Computed values

| Compound | Space group | Method | Result |
|---|---|---|---|
| AgPdO2 | No. 10 | r2SCAN meta-GGA | ΔHf -0.45 eV/atom |
| Bi4As2S3(0001) slab | No. 164 | r2SCAN+rVV10 | ionization energy 6.21 eV |
| WPd4 | No. 166 | r2SCAN+rVV10 | V/N 14.9 Å3/atom |
| olivine-type Cd2GeO4 | Pnma | r2SCAN, quasi-harmonic to first order | r2SCAN-calculated average linear thermal expansivity at room temperature 7.9 10⁻⁶/K; mean linear CTE (300–1000 K, r2SCAN) 9.0 10⁻⁶/K; average Grüneisen parameter at room temperature (r2SCAN) 1.11; r2SCAN thermal pressure coefficient at room temperature 2.64 MPa/K |